First-principles data

r2SCAN predicts that HfSn3O8 [P2, #3] has a reciprocal of the direction-averaged inverse hole effective mass of 2.413 m_e and an alloy formation enthalpy from the Pbcn parent compounds SnO2 and HfO2 of 9.360 meV per atom. r2SCAN+D3(BJ)-ATM gives a Na-for-Al substitution in wurtzite AlN (1 in 24) a total magnetic moment per cell of 2 μ_B and a maximum site-projected spin moment of 0.466 μ_B.